Simulation summary

- BaGaGeF (space group P4/nmm): PET-MAD-S 1.6 (machine-learned potential) elastic constant C44 16.21 GPa, Poisson's ratio (Hill average) 0.315, longitudinal speed of sound in a polycrystal 3.532 km/s, transverse speed of sound in a polycrystal 1.835 km/s, elastic Debye temperature 217.4 K
- LuGaB2O6 (space group R-3): r2SCAN meta-GGA mean electron mass 0.58 m_e
- copper vanadium oxide (CuV₂O₆) (space group P1̄), (001) biaxial strain, ε = -2.4%: N12-SX net moment 0.11 μB/atom
- GeSc₂Se₄, 2D slab: rev-vdW-DF2 (remark: doubtful) ionization energy 5.31 eV
- ZrNbIr10 (space group C2/m): DFT-LDA density of states within about 0.4 eV of the Fermi level 0.779 states/eV per atom
- YFe₂Sn₂ intermetallic (space group I4/mmm): r2SCAN meta-GGA energy of formation -0.18 eV/atom
- hafnium platinum sulfide (HfPtS₄) (space group I4₁md): r2SCAN meta-GGA density 6.775 g/cm³, mean distance to the nearest neighbour 2.405 Å, lattice constant a 8.061 Å, lattice constant c 7.570 Å, mean distance from the Hf site to its 6 nearest neighbours 2.501 Å
- Mg2TiGeO6 (space group C2/m): rigid-ion Morse (force field) volume 9.7 Å³/atom
- Mn₂AgAl₃ intermetallic (space group P4/mmm): DFT (PBEsol) volume 13.7 Å³/atom
- RbPH (space group P1), in the unit cell of CsPH: DFT (PBEsol) shear modulus (Hill average) 4.05 GPa, Young's modulus (Hill average) 9.89 GPa, Poisson's ratio (Hill average) 0.220, longitudinal speed of sound in a polycrystal 2.314 km/s, transverse speed of sound in a polycrystal 1.387 km/s
- Sc4AlInSi4 (space group P4/m): DFT-LDA density of states within about 0.2 eV of the Fermi level 0.368 states/eV per atom
- S₂I (space group C2/m): HSE06+D3(BJ) volume 25.4 Å³/atom